Simulation summary

B2 nickel monoaluminide in Pm-3m, +1.2% uniaxial strain along [001] by GGA-PBE → lowest optical phonon at the zone centre (negative if imaginary) 295.3 cm⁻¹
YHf2Ta in Pmm2, -2.4% biaxial strain in the (001) plane by LDA → density of states within about 0.2 eV of the Fermi level 1.133 states/eV per atom
K2AgF4 (potassium tetrafluoroargentate(II)) in C2/m by r2SCAN+D3(BJ) → energy relative to the Cmmm structure -86.18 meV/atom
CoS (cobalt monosulfide) in P63/mmc, at 2 GPa by GGA-PBEsol → lattice constant a 3.294 Å, lattice constant c 5.013 Å, density 6.417 g/cm³, mean distance to the nearest neighbour 2.277 Å; vs experiment: CoS (NiAs type, P63/mmc) at ambient pressure: a = 3.367, c = 5.16 Å; CoS (P63/mmc) at ambient pressure: density 5.95 g/cm³